Compound; Space group; System; Functional; Remark; Result
VSi2; P6222; O migration by the interstitial mechanism, in the slowest direction, along [001]; PBEsol + harmonic transition-state theory on rescaled r²SCAN geometries and vibrations; "not checked against measurements; a lower path may have been missed"; "log₁₀[D(100 °C)/(m² s⁻¹)] -15.9; log₁₀[D(400 °C)/(m² s⁻¹)] -11.7; log₁₀[D(800 °C)/(m² s⁻¹)] -9.8; apparent activation energy of the diffusion coefficient at 400 °C 0.70 eV; log₁₀ of the diffusivity prefactor in m²/s at 400 °C -6.5"
hexagonal TaN; No. 189; boron diffusing interstitially, B replacing N at rest, the N atom expelled, slowest in-plane direction of (001); PBEsol + harmonic transition-state theory on rescaled r²SCAN geometries and vibrations; "not checked against measurements; one saddle of the network is mostly a move of host atoms, with an assumed prefactor; most of the impurity would be trapped at vacancies, so a measured diffusivity would be lower"; "log₁₀[D(100 °C)/(m² s⁻¹)] -50.9; log₁₀[D(400 °C)/(m² s⁻¹)] -31.3; log₁₀[D(800 °C)/(m² s⁻¹)] -22.2; apparent activation energy of the diffusion coefficient at 400 °C 3.25 eV; log₁₀ of the diffusivity prefactor in m²/s at 400 °C -7.0"
Zr; P63/mmc; F migration by the interstitial mechanism, in the fastest direction, nearly isotropic; r²SCAN+rVV10 + harmonic transition-state theory on rescaled r²SCAN geometries and vibrations; not checked against measurements; "log₁₀[D(100 °C)/(m² s⁻¹)] -25.0; log₁₀[D(400 °C)/(m² s⁻¹)] -16.7; log₁₀[D(800 °C)/(m² s⁻¹)] -12.8; apparent activation energy of the diffusion coefficient at 400 °C 1.38 eV; log₁₀ of the diffusivity prefactor in m²/s at 400 °C -6.3"
TiSi2; Cmcm; S migration by the interstitial mechanism, on the way S takes a site of Si and pushes that atom out, in the fastest direction, along [001]; r²SCAN + harmonic transition-state theory; "not checked against measurements; an unconverged hop may be higher; most of the impurity would be trapped at vacancies, so a measured diffusivity would be lower"; "log₁₀[D(100 °C)/(m² s⁻¹)] -17.6; log₁₀[D(400 °C)/(m² s⁻¹)] -12.6; log₁₀[D(800 °C)/(m² s⁻¹)] -10.3; apparent activation energy of the diffusion coefficient at 400 °C 0.83 eV; log₁₀ of the diffusivity prefactor in m²/s at 400 °C -6.5"
an extra O atom in amorphous Mo36Si18N46; -; mean over cells, no tunneling; PBEsol + harmonic transition-state theory on rescaled r²SCAN geometries and vibrations; "not checked against measurements; the glass itself settled at a saddle, which makes this unsure; a most stable site has a host atom moved to another place, and a lower one may have been missed; for H in metallic glasses such barriers are mostly above the measured ones; a learned potential made the glass; may be off by several orders of magnitude"; "common logarithm of the diffusion coefficient D (m² s⁻¹) at 25 °C -57.2; common logarithm of the diffusion coefficient D (m² s⁻¹) at 100 °C -47.1; common logarithm of the diffusion coefficient D (m² s⁻¹) at 400 °C -29.1"
MoSi2; I4/mmm; P migration by the interstitial mechanism, on the way P takes a site of Si and pushes that atom out, in the fastest direction, along [001]; r²SCAN + harmonic transition-state theory; "not checked against measurements; most of the impurity would be trapped at vacancies, so a measured diffusivity would be lower"; "log₁₀[D(100 °C)/(m² s⁻¹)] -23.2; log₁₀[D(400 °C)/(m² s⁻¹)] -15.6; log₁₀[D(800 °C)/(m² s⁻¹)] -12.0; apparent activation energy of the diffusion coefficient at 400 °C 1.28 eV; log₁₀ of the diffusivity prefactor in m²/s at 400 °C -6.0"
hexagonal TaSi2; No. 180; phosphorus diffusing interstitially, via kick-out of Si by P, along the fastest diffusion direction, [001]; PBEsol + harmonic transition-state theory on rescaled r²SCAN geometries and vibrations; "not checked against measurements; one saddle of the network is mostly a move of host atoms, with an assumed prefactor; most of the impurity would be trapped at vacancies, so a measured diffusivity would be lower"; "log₁₀[D(100 °C)/(m² s⁻¹)] -15.3; log₁₀[D(400 °C)/(m² s⁻¹)] -11.3; log₁₀[D(800 °C)/(m² s⁻¹)] -9.5; apparent activation energy of the diffusion coefficient at 400 °C 0.65 eV; log₁₀ of the diffusivity prefactor in m²/s at 400 °C -6.4"
tetragonal Nb4N3; No. 139; fluorine diffusing interstitially, F on the N site with that N atom displaced, slowest direction (nearly isotropic); PBEsol + harmonic transition-state theory on rescaled r²SCAN geometries and vibrations; "not checked against measurements; the lowest interstitial has a host atom off its site, which may take a high barrier to reach; most of the impurity would be trapped at vacancies, so a measured diffusivity would be lower"; "log₁₀[D(100 °C)/(m² s⁻¹)] -50.7; log₁₀[D(400 °C)/(m² s⁻¹)] -31.3; log₁₀[D(800 °C)/(m² s⁻¹)] -22.2; apparent activation energy of the diffusion coefficient at 400 °C 3.24 eV; log₁₀ of the diffusivity prefactor in m²/s at 400 °C -7.0"
added oxygen atom in amorphous TiB2; -; ensemble average over cells, tunneling effects ignored; r²SCAN + harmonic transition-state theory; "not checked against measurements; the glass itself settled at a site, which makes this unsure; the glass itself settled at a saddle, which makes this unsure; a most stable site has a host atom moved to another place, and a lower one may have been missed; an unconverged hop may be higher; a lower path may have been missed; for H in metallic glasses such barriers are mostly above the measured ones; a learned potential made the glass; may be off by several orders of magnitude"; "common logarithm of the diffusion coefficient D (m² s⁻¹) at 25 °C -68.5; common logarithm of the diffusion coefficient D (m² s⁻¹) at 100 °C -56.0; common logarithm of the diffusion coefficient D (m² s⁻¹) at 400 °C -34.0"
added fluorine atom in amorphous Al60Ti40; -; ensemble average over cells, tunneling effects ignored; PBEsol + harmonic transition-state theory on rescaled r²SCAN geometries and vibrations; "not checked against measurements; the chain of hops may not join up in DFT; for H in metallic glasses such barriers are mostly above the measured ones; a learned potential made the glass; may be off by several orders of magnitude"; "common logarithm of the diffusion coefficient D (m² s⁻¹) at 25 °C -31.0; common logarithm of the diffusion coefficient D (m² s⁻¹) at 100 °C -26.0; common logarithm of the diffusion coefficient D (m² s⁻¹) at 400 °C -17.2"
an extra O atom in amorphous Zr41Si11N48; -; mean over cells, no tunneling; PBEsol + harmonic transition-state theory on rescaled r²SCAN geometries and vibrations; "not checked against measurements; a most stable site has a host atom moved to another place, and a lower one may have been missed; the glass itself settled at a site, which makes this unsure; leaves out a cell with no converged saddle; for H in metallic glasses such barriers are mostly above the measured ones; a learned potential made the glass; may be off by several orders of magnitude"; "common logarithm of the diffusion coefficient D (m² s⁻¹) at 25 °C -48.3; common logarithm of the diffusion coefficient D (m² s⁻¹) at 100 °C -39.9; common logarithm of the diffusion coefficient D (m² s⁻¹) at 400 °C -25.0"
hexagonal Ti2AlN; No. 194; oxygen diffusing interstitially, along the fastest diffusion direction, in the (001) plane; PBEsol + harmonic transition-state theory on rescaled r²SCAN geometries and vibrations; "not checked against measurements; one saddle of the network is mostly a move of host atoms, with an assumed prefactor"; "log₁₀[D(100 °C)/(m² s⁻¹)] -27.6; log₁₀[D(400 °C)/(m² s⁻¹)] -17.9; log₁₀[D(800 °C)/(m² s⁻¹)] -13.3; apparent activation energy of the diffusion coefficient at 400 °C 1.61 eV; log₁₀ of the diffusivity prefactor in m²/s at 400 °C -5.8"
tetragonal TiAl3; No. 139; phosphorus diffusing interstitially, phosphorus substitutes for and ejects a lattice aluminum atom during migration, within the (001) plane, where diffusion is slowest; r²SCAN + harmonic transition-state theory; "not checked against measurements; most of the impurity would be trapped at vacancies, so a measured diffusivity would be lower"; "log₁₀[D(100 °C)/(m² s⁻¹)] -26.1; log₁₀[D(400 °C)/(m² s⁻¹)] -16.9; log₁₀[D(800 °C)/(m² s⁻¹)] -12.7; apparent activation energy of the diffusion coefficient at 400 °C 1.52 eV; log₁₀ of the diffusivity prefactor in m²/s at 400 °C -5.6"